Calculated properties

Calculations on the gas-phase reaction La(mmp)3 → La(mmp)2 + mmp (mmp: 1-methoxy-2-methyl-2-propoxo) with PBE0-D3(BJ) yield a shortest La-O distance to the leaving ligand in the reactant of 2.227 Å, a longest La-O distance to the leaving ligand in the reactant of 2.716 Å, a total Wiberg-Mayer bond order to the leaving ligand of 0.99, a Bader charge on the leaving ligand in the reactant of -0.74 e and an electronic dissociation energy to unrelaxed fragments of 535 kJ/mol.